Calculated properties

When electrons in cubic CsSnCl3 (Pm-3m) is calculated with HSE06 + SOC, the (PF/τ)_max (300 K) is 3.3 ×10¹⁰ W/(m K² s), the (PF/τ)_max (600 K) is 15 ×10¹⁰ W/(m K² s) and the (PF/τ)_max (900 K) is 35 ×10¹⁰ W/(m K² s).